First-principles data

HSE06@PBE run on ordered Sn0.5Si0.5C (space group P63mc) finished: theoretical lowest direct bandgap = 3.062 eV
HSE06@PBE run on MgCdAl4O8 (space group F-43m) finished: theoretical lowest direct bandgap = 5.287 eV
PBE run on Ce2O8SiSn (space group I-4m2), biaxially strained by -2% in the (110) plane finished: cell parameter a = 7.207 Å, unit-cell parameter c = 6.521 Å, mass per unit volume = 5.448 g/cm3, average nearest-neighbor distance ⟨d_NN⟩ = 1.881 Å, shortest center-to-vertex distance in the Ce coordination polyhedron = 2.228 Å, maximum first-shell Ce–neighbour separation r_max = 2.400 Å
PET-OMat-S (machine-learned potential) run on CoGeNiSi (space group P21), uniaxial [100] strain of +2.4% finished: E(ε) − E(0) = 3.048 meV per atom, stress along the uniaxial loading direction (positive for tension) = 3.255 GPa
PBE run on CoNi3Si4 (space group R3), constrained to the PtNi3Si4 lattice finished: average nearest-neighbor distance ⟨d_NN⟩ = 2.401 Å, Co-site bond length averaged over the 13 nearest neighbours = 2.652 Å
rigid-ion Morse (force field) run on Ba2O9SrTi3 (space group P4mm), biaxially strained by +1.6% in the (001) plane, cell otherwise fixed (remark: doubtful) finished: E(ε) − E(0) = 6.937 meV per atom, average in-plane stress (tensile positive) = 5.290 GPa
MACE-MPA-0 (machine-learned potential) run on LaScAl2O6 (space group Imm2), at 1.5 GPa finished: V/N = 10 Å3/atom
PET-OMAD-S (machine-learned potential) run on Sc4InN5 (space group I4/mmm) finished: enthalpy of formation = -1.6 eV per atom
PBEsol run on GaLu2Pt8Sb (space group R3m), under 5 GPa pressure (remark: doubtful: the average over energy may be far from the value at the Fermi level itself, and can even change the other way) finished: electronic density of states near the Fermi level (within about 0.4 eV) = 0.432 states/eV per atom
PBEsol run on MoSi4Zr (space group P2), biaxially strained by +1.6% in the (010) plane finished: electronic density of states near the Fermi level (within about 0.4 eV) = 0.289 states/eV per atom, E(ε) − E(0) = 8.413 meV per atom, average in-plane stress (tensile positive) = 5.670 GPa
PBE+D3(BJ) run on ordered WS1.75Se0.25 (space group P3m1), [1-100], [0001] shear strain component = +1.8% (remark: doubtful) finished: CBM effective mass = 0.54 mₑ
RPBE run on Ge (germanium) (space group I4/mmm), initial space group I4/mmm (remark: doubtful: it includes the strain energy of another functional's geometry) finished: total energy with respect to the diamond structure = 357.2 meV per atom